First-principles data

NaFeAs in P4/nmm, biaxially strained by -2.4% in the (001) plane
functional: MACE-MPA-0 (machine-learned potential)
strain energy per atom: 6.992 meV per atom
half-trace of the in-plane stress tensor (compression negative): -2.874 GPa

GeBrI, two-dimensional structure, biaxially strained in plane by +0.5%
functional: DFT-PBEsol
strain energy per atom: 0.189 meV per atom
mean in-plane stress (σxx + σyy)/2 (negative in compression): 0.164 N/m

NaCaAsO4 in Pnma, +4.5% biaxial strain in the (001) plane
functional: DFT-PBE
remark: doubtful
strain energy per atom: 19.80 meV per atom

Pb2SSe in P4/mmm, +2.4% biaxial strain in the (001) plane
functional: DFT-PBEsol
strain energy per atom: 13.05 meV per atom
half-trace of the in-plane stress tensor (compression negative): 3.126 GPa

Mo2S3Se in R3m, biaxially strained by -2% in the (0001) plane
functional: PBE+D3(BJ)
strain energy per atom: 12.41 meV per atom
half-trace of the in-plane stress tensor (compression negative): -5.643 GPa

6H-SiC in P63mc, biaxially strained by -1.2% in the (11-20) plane
functional: GFN1-xTB (tight binding)
strain energy per atom: 4.636 meV per atom
half-trace of the in-plane stress tensor (compression negative): -5.566 GPa

WMoAsP in Pmm2, uniaxially strained by +3% along [010]
functional: PET-OMat-S (machine-learned potential)
strain energy per atom: 11.77 meV per atom
σ (uniaxial, tension positive): 7.540 GPa

Hg4GaVO8 in F222, sheared by +1.8% between the [001] and [010] axes
functional: PBE+D3(BJ)
strain energy per atom: 0.088 meV per atom
shearing stress: 0.100 GPa

CoNi3B2 in C2, biaxially strained by -1.2% in the (100) plane
functional: MACE-MPA-0 (machine-learned potential)
strain energy per atom: 2.950 meV per atom
half-trace of the in-plane stress tensor (compression negative): -4.502 GPa

GaAlP2 in R3m, +1.5% biaxial strain in the (0001) plane
functional: MACE-MPA-0 (machine-learned potential)
strain energy per atom: 5.354 meV per atom
half-trace of the in-plane stress tensor (compression negative): 2.697 GPa

HfZrSiGe in Pm, biaxially strained by +1% in the (001) plane
functional: PET-MAD-S 1.6 (machine-learned potential)
strain energy per atom: 2.355 meV per atom
half-trace of the in-plane stress tensor (compression negative): 2.105 GPa

InGa5SbAs5 in P3m1, biaxially strained by +1% in the (0001) plane
functional: DFT-PBEsol
strain energy per atom: 1.895 meV per atom
half-trace of the in-plane stress tensor (compression negative): 1.304 GPa

InGaAl6N8 in Pm, uniaxially strained by -1.2% along [010]
functional: PET-MAD-S 1.6 (machine-learned potential)
strain energy per atom: 1.578 meV per atom
σ (uniaxial, tension positive): -3.774 GPa

MgCdZn2O4 in R3m, biaxially strained by +2.25% in the (11-20) plane
functional: MACE-MPA-0+D3(BJ) (machine-learned potential)
strain energy per atom: 7.919 meV per atom
half-trace of the in-plane stress tensor (compression negative): 4.337 GPa

Si4Ge3C in P-43m, biaxially strained by -1.5% in the (001) plane
functional: PET-MAD-S 1.6 (machine-learned potential)
strain energy per atom: 4.586 meV per atom
half-trace of the in-plane stress tensor (compression negative): -2.740 GPa

MgZnO2 in P4/mmm, uniaxially strained by -3% along [110]
functional: PET-OMat-S (machine-learned potential)
strain energy per atom: 5.054 meV per atom
σ (uniaxial, tension positive): -5.640 GPa

zinc-blende GaSb, biaxially strained by +2% in the (001) plane
functional: DFT-PBE
strain energy per atom: 5.305 meV per atom
half-trace of the in-plane stress tensor (compression negative): 1.388 GPa

GaAlNAs in P3m1, -1% biaxial strain in the (0001) plane
functional: DFT (LDA)
strain energy per atom: 2.017 meV per atom
half-trace of the in-plane stress tensor (compression negative): -2.009 GPa

SnGe2N4 in Imma, biaxially strained by +1.5% in the (001) plane
functional: DFT-PBE
strain energy per atom: 4.793 meV per atom
half-trace of the in-plane stress tensor (compression negative): 4.542 GPa

HfTi3O8 in Cmmm, biaxially strained by +1.5% in the (100) plane
functional: SevenNet-l3i5+D3(BJ) (machine-learned potential)
strain energy per atom: 8.248 meV per atom
half-trace of the in-plane stress tensor (compression negative): 7.753 GPa

RuPb2TaO6 in Fm-3m, biaxially strained by -2% in the (111) plane
functional: PET-OMat-S (machine-learned potential)
strain energy per atom: 7.512 meV per atom
half-trace of the in-plane stress tensor (compression negative): -4.688 GPa

trigonal Se, uniaxially strained by +0.8% along [11-20]
functional: PBE+D3(BJ)
strain energy per atom: 0.074 meV per atom
σ (uniaxial, tension positive): 0.174 GPa

RuO4 in C2/c, +1.5% biaxial strain in the (100) plane, other dimensions held
functional: rev-vdW-DF2
strain energy per atom: -0.123 meV per atom
half-trace of the in-plane stress tensor (compression negative): 0.362 GPa

Nb4AlC3 in P63/mmc, +2.4% shear strain between [1-100] and [11-20]
functional: MACE-MPA-0 (machine-learned potential)
strain energy per atom: 2.960 meV per atom
shearing stress: 3.017 GPa

WP2 in Cmc21, sheared by +2.4% between the [010] and [001] axes
functional: PET-MAD-S 1.6 (machine-learned potential)
strain energy per atom: 3.356 meV per atom
shearing stress: 2.999 GPa

LiAu2 in P-3m1, +3.6% biaxial strain in the (0001) plane
functional: DFT-PBE
remark: doubtful
strain energy per atom: 28.82 meV per atom

W4Mo2Ir3Ag3 in Pm, -2% biaxial strain in the (001) plane
functional: PET-OMAD-S (machine-learned potential)
strain energy per atom: 17.33 meV per atom
half-trace of the in-plane stress tensor (compression negative): -8.852 GPa

TaSi5C5Sn in P3, uniaxially strained by +1.5% along [11-20]
functional: PET-OMat-S (machine-learned potential)
strain energy per atom: 2.112 meV per atom
σ (uniaxial, tension positive): 3.474 GPa

Li7Mn4CoO12 in C2, biaxially strained by +2% in the (001) plane
functional: PET-OMat-S (machine-learned potential)
remark: not the ground state
strain energy per atom: 6.645 meV per atom
half-trace of the in-plane stress tensor (compression negative): 5.837 GPa

SnGe2Si5 in P3m1, biaxially strained by +0.8% in the (0001) plane
functional: PET-OMat-S (machine-learned potential)
strain energy per atom: 1.449 meV per atom
half-trace of the in-plane stress tensor (compression negative): 1.234 GPa

Cs4PbSnSe6 in Cm, +1% biaxial strain in the (001) plane
functional: PET-OMat-S (machine-learned potential)
strain energy per atom: 0.459 meV per atom
half-trace of the in-plane stress tensor (compression negative): 0.169 GPa

CuS in P42/mmc, -0.8% uniaxial strain along [100]
functional: MACE-MPA-0 (machine-learned potential)
strain energy per atom: 0.242 meV per atom
σ (uniaxial, tension positive): -0.540 GPa